DFT results

We ran PBEsol on the (100) surface of Cs2MnF2Cl4 (I4/mmm) (10.3 Å film) and found that its largest on-site spin moment is 2.522 Bohr magnetons. When neutral interstitial boron in MoPd₆Zn (P4/mmm) (supercell size: 32 atoms) is calculated with r2SCAN+SOC, the density of states within about 0.4 eV of the Fermi energy is 0.531 states/eV per atom. We ran r²SCAN on LaYRuPd (F-43m) and found that its density of states within about 0.4 eV of the Fermi energy is 0.512 states/eV per atom. In the lab, TbB12 (phase not stated) shows a work function of 4.5 eV (compact sample, effective value at 1900 K, thermionic emission). We ran HSE06 on the (001) surface plane of TbB₁₂ (terbium dodecaboride) (Fm-3m) (7.4-Å-thick slab) and found that its WF is 5.19 eV. When La₆Sn₂Te₃S (P-1) is calculated with r²SCAN, the cell length a is 4.562 Å, the b-axis length is 9.140 Å and the c-axis length is 10.23 Å. We ran HSE06 on SrInAlS4 (P4/nbm) and found that its calculated density is 3.315 g/cm3, its average nearest-neighbor distance is 2.422 Å, its cell length a is 7.529 Å, its c-axis length is 6.320 Å and its mean interatomic distance between indium and its 4 nearest neighbouring atoms is 2.477 Å. When the (10-10) surface plane of Hf₂N (dihafnium nitride) (P-3m1) (8.3-Å-thick slab) is calculated with PBEsol, the density of states within about 0.2 eV of the Fermi energy is 1.159 states/eV per atom. When CaZnPtGe₂ (I-4m2) is calculated with r²SCAN, the cell length a is 4.183 Å and the c-axis length is 10.61 Å. We ran r²SCAN on the (001) surface plane of Ti₂Ta₂C₃ (C2/m) (15.5-Å-thick slab) and found that its average nearest-neighbor distance is 2.109 Å, its film thickness (nucleus to nucleus) is 13.98 Å and its min. internuclear distance is 2.048 Å. We ran HISS on the (001) surface plane of YGaF₆ (Fm-3m) (8.1-Å-thick slab) and found that its computed energy band gap is 8.63 eV. We ran LDA on neutral interstitial copper in K₄PbF₆ (R-3c) (supercell size: 44 atoms) and found that its computed largest gap near E_F is 1.563 eV and its computed energy of the lowest unoccupied state relative to the highest occupied state is 0.507 eV. We ran TPSS on Os₂SiGe (P2₁) and found that its E_onset (α = 10 μm⁻¹) is 0.924 eV, its reflectance R at λ = 589 nm is 49.23 %, its n(589 nm) is 4.808, its extinction coefficient k at 589 nm is 2.037, its n(193 nm) is 3.123 and its extinction coefficient k at 193 nm is 2.965. We ran MS-B86bl on a neutral antimony vacancy in Au₂InSn₂Sb (R3m) (24-atom cell, μ_i = μ_i(pure element)) (remark: doubtful: it includes the strain energy of another functional's geometry) and found that its formation energy is 0.43 eV. We ran r²SCAN on neutral antisite tin on the selenium sublattice (7-fold site) in Cs₂SrSn₂Se₄ (C2/m) (27-atom cell, μ_i = μ_i(pure element)) and found that its formation energy is 3.59 eV. When Al₃GaS₄F₄ (P3m1) is calculated with HSE06+BSE, the binding energy of the first direct exciton is 0.767 eV, the first bright exciton energy E_X is 4.481 eV and the 589 nm refractive index with excitonic contributions included is 2.052. We ran rev-vdW-DF2 on neutral interstitial gallium in Y₈GaAl₂ (P-1) (supercell size: 33 atoms) and found that its density of states within about 0.4 eV of the Fermi energy is 1.026 states/eV per atom. When a neutral I interstitial in BeCu2I4 (I-42m) (35-atom cell) is calculated with r2SCAN+D3(BJ), the net spin magnetic moment per cell is 1 Bohr magnetons and the largest on-site spin moment is 0.185 Bohr magnetons. We ran HSE06 on Mo₂Co₃Rh₃ (Pm) and found that its net spin moment is 0.49 μB/atom. We ran r²SCAN on a neutral copper vacancy in MgCu₂SnTe₄ (P-42m) (supercell size: 32 atoms) and found that its density of states within about 0.4 eV of the Fermi energy is 0.399 states/eV per atom. When AuAgCu₂ (Pmmm) is calculated with PET-OMat-S (machine-learned potential), the bulk modulus B is 123 GPa. When K₂Na₂PdPtAs₄ (C2/m) is calculated with WC, the directionally averaged hole effective mass (harmonic mean) is 0.623 m0. We ran PBEsol on the (10-11) surface plane of V₆WO₁₂ (R-3) (11.2-Å-thick slab) and found that its net spin moment is 0.63 μB/atom. We ran vdW-DF3-opt2 on La₃Au₂As₄ (C2/m) and found that its density of states within about 0.2 eV of the Fermi energy is 0.318 states/eV per atom. We ran HSE06 on the (100) surface plane of AgCuIn₂Se₄ (I-42m) (14.8-Å-thick slab) and found that its conduction band minimum below the vacuum level is 5.36 eV.